DFT results

formula & space group & case & functional & result \\
\hline
LiLa2AuO2Se2 & P-4m2 & +2.4% biaxial strain in the (001) plane, other dimensions held & DFT (LDA) & theoretical electronic band gap 1.1 eV \\
Cd5SSeTe3 & R3m & +1.6% uniaxial strain along [0001] & DFT (LDA) & average volume per atom 31 Å3/atom \\